Q: What does an optimally tuned hybrid with spin-orbit coupling give for Ta3NbO4(AsO4)4 (space group P4)?
A: The calculated E_g is 5.76 eV.

Q: What does HSE06 give for Pb2SbF7 (space group Cmc21)?
A: The calculated smallest direct gap is 5.74 eV.

Q: What does r2SCAN+rVV10 give for Cs2CaSnI6 (space group P21/c)?
A: The formation energy per atom is -1.45 eV atom⁻¹.

Task: estimate the r2SCAN result for La4InAlTiTa4O20 (space group P-1, triclinic).
Answer: cell volume per atom 15.1 Å^3/atom

Task: estimate the r2SCAN result for Sr5O4Te (space group I-4, tetragonal).
Answer: density 4.78 g cm⁻³ and cohesive energy of the solid 4.89 eV atom⁻¹

Task: estimate the r2SCAN+rVV10 result for the (100) facet of SiBAsO6 (space group P212121, orthorhombic) (against: CdTe).
Answer: ionization energy (IE) calculated with a semilocal XC functional 10.08 eV and CBM depth below vacuum (semi-local functional) 4.69 eV

Task: estimate the r2SCAN result for BaLa2Hf6N9 (space group C2/m, monoclinic).
Answer: cell volume per atom 13.7 Å^3/atom

Task: estimate the HSE06 result for Tl2SrTe2 (space group R-3m, rhombohedral).
Answer: calculated E_g 1.48 eV

Task: estimate the r2SCAN result for CeNiIn2 (space group Cmcm, orthorhombic).
Answer: K_0 71 GPa

Q: What does r2SCAN give for the (100) facet of Rb3W2Si2N8 (space group P-4m2, tetragonal)?
A: The γ_surf is 1.06 J/m2.

Task: estimate the HSE06 result for MgP2H4 (space group I-42d, tetragonal).
Answer: total magnetic moment per atom 0.00 Bohr magnetons per atom

Q: What does r2SCAN give for YAlO3 (space group Ia-3)?
A: The density is 4.67 g cm⁻³, the energy relative to the most stable decomposition products is 49 meV/atom and the cohesive energy of the solid is 6.84 eV atom⁻¹.
In the lab, YAlO3 (perovskite, Pnma) shows a density of 5.35 g/cm³ (from unit-cell volume).